Simulation summary

O vacancy with added H near the amorphous Al2O3/amorphous InGa3Zn2O8 interface, at a depth of 1.2 Å in amorphous Al2O3 from interface 1 by DFT (r2SCAN) (remark: one site in one model; one charge is only metastable; the same calculation in HSE06 missed its lab check) → Et − Ev (+1/0), a-InGa3Zn2O8 3.74 eV, Et − Ev (+1/-1), a-InGa3Zn2O8 3.16 eV, Et − Ev (0/-1), a-InGa3Zn2O8 2.57 eV
hydrogen interstitial near the heterointerface of an amorphous HfO2 film on amorphous InGa3Zn2O8, depth of 0.9 Å in amorphous InGa3Zn2O8 from interface 2, 1 O neighbor(s) in charge state +1, 1 Hf and 2 Zn neighbor(s) in charge state -1 by hybrid DFT (HSE06) (remark: one site in one model; one charge is only metastable; the glass itself may hold the carrier; this method missed its lab check) → Et − Ev (+1/-1), a-InGa3Zn2O8 3.53 eV, thermodynamic transition level (+1/-1), energy below the conduction band minimum of amorphous InGa3Zn2O8 -0.67 eV, Et − Ev (+1/-1), a-HfO2 3.44 eV, thermodynamic transition level (+1/-1), energy below the conduction band minimum of amorphous HfO2 2.11 eV